DFT results

compound  system  functional  remark  reverse reaction barrier with respect to separately adsorbed products [eV]
CH₃_ad → CH₂_ad + H_ad on Mo(110) with a pre-existing CH₃ adlayer of density 7.1 nm⁻²  surface cell area 1.12 nm²  optB88-vdW//rev-vdW-DF2  the same calculation in rev-vdW-DF2 missed its lab check on clean surfaces' barriers; the layer rearranges into a higher form than its reference, and a lower one may exist  0.92
loss of one O atom from adsorbed HCOOH to the Ru(0001) surface, leaving CHOH* and O*, at a CO precoverage of 5.9 per nm²  surface cell area 1.02 nm²  r2SCAN+rVV10//rev-vdW-DF2  the same calculation in rev-vdW-DF2 missed its lab check on clean surfaces' barriers; an adsorbed state may be short-lived  1.52